Simulation summary

formula, case, method, remark, Hf 4f7/2 relative binding energy (substrate line set to zero) [eV]
bare monoclinic HfO2(-111), "surface Hf atom (bonded to 6 O, and to N of the adsorbate; 0.9 Å below the adsorbate-free surface's top heavy atom; one of 3 alike) beside the adsorbed product of the step Sn(NMe2)4 → Sn(NMe2)3* + NMe2*, coverage 0.76 per nm²", HSE06 ΔSCF on r2SCAN+rVV10 geometries, "its lab check passed, but had no case like this; the product may have lower forms; less sure for a transition metal in a compound", 0.06